compound, case, functional, ΔEf [eV]
β-KSiH3, "neutral interstitial H (H(i)), 40-atom simulation cell, with respect to the elemental phases", DFT (PBEsol), 0.8